A Ga atom (bonded to 4 O at 1.81 to 1.95 Å) in underdense amorphous InGaZnO4 of density 5.53 g/cm³ (undefected host, quenched structure no. 2) was studied in LAK on r²SCAN geometries (remark: such values missed their lab check; a learned potential made the glass), where its C_Q (e²qQ/h) of ⁷¹Ga equals 18.4 MHz.
A Ga atom (bonded to 4 O; 3.59 Å from the defect) at an O vacancy holding two H (charge +2; as one H on metal and a hydroxyl; the missing O was bonded to 4 Ga; nearest metals Ga at 1.8 Å, Ga at 2.1 Å, Ga at 2.2 Å, Ga at 2.4 Å and Ga at 3.3 Å) in amorphous Ga2O3 was studied in LAK on r²SCAN geometries (remark: such values missed their lab check; a learned potential made the glass), where its C_Q (e²qQ/h) of ⁷¹Ga equals -17.8 MHz.
Within HSE06 on r²SCAN geometries, a Ga atom (bonded to 5 O at 1.85 to 1.99 Å) in Ga-Zn-O in the amorphous phase (Ga:Zn at. ratio 2:1) (undefected host, quenched structure no. 2) (remark: such values missed their lab check; a learned potential made the glass) is found to have a C_Q (e²qQ/h) of ⁷¹Ga of 19.3 MHz.
A Ga atom (bonded to 4 O; to 5 O without the defect; 3.94 Å from the defect) at interstitial H (charge -1; as a hydroxyl; nearest metals Ga at 2.3 Å, Zn at 2.5 Å, Ga at 2.8 Å, Zn at 2.8 Å and Ga at 2.9 Å) in amorphous indium gallium zinc oxide with an atomic ratio of In:Ga:Zn = 1:3:2 was studied in r²SCAN (remark: such values missed their lab check; a learned potential made the glass; metals trap two of the electrons, and in HSE06 such forms are almost never as stable as charge +1), where its C_Q (e²qQ/h) of ⁷¹Ga equals -27.0 MHz and its electric field gradient asymmetry parameter equals 0.71.
A Ga atom (bonded to 4 O at 1.79 to 1.93 Å) in amorphous In-Ga oxide (In:Ga = 1:2) (defect-free, quenched sample 2) was studied in LAK on r²SCAN geometries (remark: such values missed their lab check; a learned potential made the glass), where its C_Q (e²qQ/h) of ⁷¹Ga equals 24.1 MHz.